Simulation summary

When AlCo [P4/mmm] is calculated with DFT-LDA, the density is 6.508 g/cm³, the mean distance to the nearest neighbour is 2.424 Å, the mean distance from Al to its 12 nearest neighbours is 2.549 Å and the mean distance from Co to its 12 nearest neighbours is 2.549 Å. Experiment gives AlCo (B2, Pm-3m) a density of 6.14 g/cm³ (from lattice parameters). When Al6P3Sb2As [Pm] is calculated with r2SCAN meta-GGA, the density is 3.360 g/cm³, the mean distance to the nearest neighbour is 2.431 Å, the lattice constant a is 7.033 Å, the lattice constant b is 4.055 Å, the lattice constant c is 9.932 Å and the β of the conventional cell is 90.02 °. When LaY3Al4O12 [Im-3m] is calculated with GGA-PBEsol, the density is 5.765 g/cm³, the mean distance to the nearest neighbour is 2.003 Å, the lattice constant a is 7.407 Å, the mean distance from La to its 12 nearest neighbours is 2.645 Å and the mean distance from Y to its 12 nearest neighbours is 2.610 Å. We ran GGA-PBEsol on InGaAl2O6 [Pm] and found that its density is 5.159 g/cm³, its mean distance to the nearest neighbour is 1.868 Å, its lattice constant a is 5.986 Å, its lattice constant b is 3.052 Å, its lattice constant c is 12.16 Å and its β of the conventional cell is 104.1 °. We ran GGA-PBE on Si7Ge [P-43m] and found that its density is 2.675 g/cm³, its mean distance to the nearest neighbour is 2.380 Å, its lattice constant a is 5.508 Å, its mean distance from Si to its 4 nearest neighbours is 2.381 Å and its mean distance from Ge to its 4 nearest neighbours is 2.415 Å. We ran GGA-PBEsol on Al2InGa3Sb6 [P31m] and found that its density is 5.152 g/cm³, its mean distance to the nearest neighbour is 2.668 Å, its lattice constant a is 7.565 Å, its lattice constant c is 7.208 Å, its mean distance from In to its 4 nearest neighbours is 2.802 Å and its mean distance from Al to its 4 nearest neighbours is 2.657 Å. When MgCd5O6 [P3m1] is calculated with GGA-PBE, the density is 5.849 g/cm³, the mean distance to the nearest neighbour is 2.159 Å, the lattice constant a is 3.590 Å, the lattice constant c is 17.36 Å and the mean distance from Cd to its 4 nearest neighbours is 2.211 Å. When TiSn3S4Se4 [R3m] is calculated with GGA-PBEsol, the density is 4.939 g/cm³, the mean distance to the nearest neighbour is 2.538 Å, the lattice constant a is 7.483 Å and the mean distance from Se to its 4 nearest neighbours is 2.873 Å. When AlIn5P2As3Sb [Cm] is calculated with r2SCAN meta-GGA, the density is 5.084 g/cm³, the mean distance to the nearest neighbour is 2.566 Å, the lattice constant a is 18.55 Å, the lattice constant b is 4.262 Å, the lattice constant c is 8.577 Å and the β of the conventional cell is 103.4 °. When TaNbTe8 [P422] is calculated with GGA-PBEsol, the density is 7.506 g/cm³, the mean distance to the nearest neighbour is 2.867 Å, the lattice constant a is 6.497 Å, the lattice constant c is 6.785 Å, the mean distance from Nb to its 8 nearest neighbours is 2.867 Å and the mean distance from Ta to its 8 nearest neighbours is 2.867 Å. When Co3RuSi8 [Pm-3m] is calculated with DFT-LDA, the density is 5.429 g/cm³, the mean distance to the nearest neighbour is 2.304 Å, the lattice constant a is 5.357 Å, the mean distance from Co to its 8 nearest neighbours is 2.296 Å and the mean distance from Ru to its 8 nearest neighbours is 2.393 Å. We ran GGA-PBEsol on SnC2Si5 [Amm2] and found that its density is 3.735 g/cm³, its mean distance to the nearest neighbour is 2.058 Å, its lattice constant a is 3.725 Å, its lattice constant b is 6.371 Å, its lattice constant c is 10.61 Å and its mean distance from C to its 4 nearest neighbours is 2.006 Å. When Sn2GeC3Si4 [Cm] is calculated with r2SCAN meta-GGA, the density is 4.641 g/cm³, the mean distance to the nearest neighbour is 2.036 Å, the lattice constant a is 20.57 Å, the lattice constant b is 3.175 Å, the lattice constant c is 5.154 Å and the β of the conventional cell is 102.9 °. We ran GGA-PBE on B2 LiMg [Pm-3m] and found that its density is 1.284 g/cm³, its mean distance to the nearest neighbour is 2.972 Å and its mean distance from Mg to its 12 nearest neighbours is 3.125 Å. When Fe3Co4In [Pmmm] is calculated with GGA-PBEsol, the density is 9.006 g/cm³, the mean distance to the nearest neighbour is 2.430 Å, the lattice constant a is 2.906 Å, the lattice constant b is 4.067 Å, the lattice constant c is 8.081 Å and the mean distance from Co to its 8 nearest neighbours is 2.495 Å. When In3AlN4 [Cm] is calculated with r2SCAN meta-GGA, the density is 6.268 g/cm³, the mean distance to the nearest neighbour is 2.006 Å, the lattice constant a is 11.10 Å, the lattice constant b is 6.866 Å, the lattice constant c is 8.117 Å and the β of the conventional cell is 132.9 °. When Cd2AlGa3Se8 [C2] is calculated with r2SCAN meta-GGA, the density is 4.970 g/cm³, the mean distance to the nearest neighbour is 2.448 Å, the lattice constant a is 8.232 Å, the lattice constant b is 10.77 Å, the lattice constant c is 8.235 Å and the β of the conventional cell is 90.01 °. We ran GGA-PBE on In3GaP2As2 [Fmm2] and found that its density is 4.919 g/cm³, its mean distance to the nearest neighbour is 2.503 Å, its lattice constant a is 8.410 Å, its lattice constant b is 8.440 Å, its lattice constant c is 11.91 Å and its mean distance from In to its 4 nearest neighbours is 2.624 Å. When Fe2CoNi2 [Imm2] is calculated with GGA-PBE, the density is 8.510 g/cm³, the mean distance to the nearest neighbour is 2.489 Å, the lattice constant a is 2.489 Å, the lattice constant b is 3.573 Å, the lattice constant c is 12.64 Å and the mean distance from Ni to its 12 nearest neighbours is 2.515 Å. When Mg3CdZn2O6 [Cm] is calculated with GGA-PBEsol, the density is 5.590 g/cm³, the mean distance to the nearest neighbour is 2.098 Å, the lattice constant a is 9.655 Å, the lattice constant b is 4.360 Å, the lattice constant c is 6.113 Å and the β of the conventional cell is 107.9 °. When TiPtTe4 [C2/m] is calculated with PBE+D3(BJ), the density is 8.172 g/cm³, the mean distance to the nearest neighbour is 2.726 Å, the lattice constant a is 13.52 Å, the lattice constant b is 3.882 Å, the lattice constant c is 6.707 Å and the β of the conventional cell is 119.6 °. We ran GGA-PBE on Mg2TeSe [P-4m2] and found that its density is 3.475 g/cm³, its mean distance to the nearest neighbour is 2.669 Å, its mean distance from Te to its 4 nearest neighbours is 2.785 Å and its mean distance from Se to its 4 nearest neighbours is 2.630 Å. We ran r2SCAN meta-GGA on MgHfTiO5 [Amm2] and found that its density is 5.602 g/cm³, its mean distance to the nearest neighbour is 1.953 Å, its lattice constant a is 10.17 Å, its lattice constant b is 3.859 Å, its lattice constant c is 9.989 Å and its mean distance from Hf to its 6 nearest neighbours is 2.066 Å. When Li4TaNb3O12 [R3] is calculated with GGA-PBEsol, the density is 5.375 g/cm³, the mean distance to the nearest neighbour is 1.923 Å, the lattice constant a is 5.132 Å, the lattice constant c is 27.61 Å, the mean distance from Ta to its 6 nearest neighbours is 1.996 Å and the mean distance from Nb to its 6 nearest neighbours is 1.995 Å.